First-principles data

| compound | space group | case | theory | remark | result |
|---|---|---|---|---|---|
| InZnH3 | Pm-3m, No. 221 | - | DFT-LDA | - | DOS at the Fermi level 0.204 states/eV per atom |
| AlGa3N2P2 | P3m1, No. 156 | +2.4% (0001) biaxial strain, out-of-plane dimension fixed | DFT-LDA | - | DOS at the Fermi level 0.107 states/eV per atom |
| niobium(IV) sulfide | - | two-dimensional structure | DFT (r2SCAN) | - | DOS at the Fermi level 0.958 states/eV per atom |
| Bi2SbTe3 | P-3m1, No. 164 | - | rSCAN | - | DOS at the Fermi level 0.523 states/eV per atom |
| zinc metal | Fm-3m, No. 225 | - | LAK | doubtful | DOS at the Fermi level 0.318 states/eV per atom; mean carrier speed at the Fermi energy 13.51 10⁵ m/s |
| ScHf4AlN2 | P-6m2, No. 187 | - | DFT (PBE) | - | DOS at the Fermi level 0.550 states/eV per atom |
| AsGa2AlP4 | P-4m2, No. 115 | - | DFT (PBEsol) | - | DOS at the Fermi level 0.173 states/eV per atom |
| WReS2Se2 | P-6m2, No. 187 | pressurized to 2 GPa | DFT-LDA | doubtful | DOS at the Fermi level 0.792 states/eV per atom |
| LiAg3 | P6_3/mmc, No. 194 | +2% (0001) biaxial strain | DFT (PBEsol) | - | DOS at the Fermi level 0.311 states/eV per atom; elastic strain energy 4.713 meV/atom; average of the two in-plane principal stresses (tension taken as positive) 2.406 GPa |
| LaTiO3 | I4/mcm | - | DFT (PBE) | - | DOS at the Fermi level 0.506 states/eV per atom |
| Ru3PtRh2 | P3m1 | -3% biaxial strain in the (0001) plane | DFT-LDA | - | DOS at the Fermi level 1.131 states/eV per atom; average of the two in-plane principal stresses (tension taken as positive) -23.17 GPa |
| SnSi2 | P6/mmm, No. 191 | - | DFT (PBE) | - | DOS at the Fermi level 0.601 states/eV per atom; energy relative to the C2/m phase 320.7 meV/atom |
| LaPrCF | R3m, No. 160 | - | DFT (PBEsol) | - | DOS at the Fermi level 2.486 states/eV per atom; mean carrier speed at the Fermi energy 0.928 10⁵ m/s; degree of spin polarisation around EF 83.99 %; largest atomic spin magnetic moment 1.809 μB |
| MoIrO6 | P4/mmm, No. 123 | - | rSCAN | - | DOS at the Fermi level 0.348 states/eV per atom |
| InBi | Pmmn | -2% biaxial strain in the (001) plane | RPBE+D3 | - | DOS at the Fermi level 0.434 states/eV per atom |
| ordered AlP0.5Sb0.5 | R-3m, No. 166 | - | DFT (PBEsol) | - | DOS at the Fermi level 0.359 states/eV per atom |
| Au3Cu3Sn2 | Pm, No. 6 | - | DFT (PBEsol) | - | DOS at the Fermi level 0.289 states/eV per atom |
| YHfZr3AlN2 | P3m1 | at 15 GPa | DFT (PBEsol) | - | DOS at the Fermi level 0.523 states/eV per atom |
| PtPd3 | P-6m2, No. 187 | pressurized to 2 GPa | LAK | doubtful | DOS at the Fermi level 1.961 states/eV per atom |
| TiVSi2 | Cmmm, No. 65 | pressurized to 12 GPa | LAK | - | DOS at the Fermi level 0.566 states/eV per atom; mean carrier speed at the Fermi energy 3.886 10⁵ m/s |
| AuCuPd | P2/m | +1.2% shear strain between [100] and [010] | DFT (PBEsol) | - | DOS at the Fermi level 0.331 states/eV per atom; elastic strain energy 0.537 meV/atom; tangential stress 0.974 GPa |
| ordered Ge0.375Sn0.375Si0.25 | Cm, No. 8 | - | DFT (PBE) | - | DOS at the Fermi level 0.044 states/eV per atom |
| zirconium(I) chloride | R-3m, No. 166 | - | DFT (r2SCAN) | - | DOS at the Fermi level 0.256 states/eV per atom; mean carrier speed at the Fermi energy 2.044 10⁵ m/s |
| NiPdSi2 | P2_1, No. 4 | - | DFT (r2SCAN) | - | DOS at the Fermi level 0.232 states/eV per atom |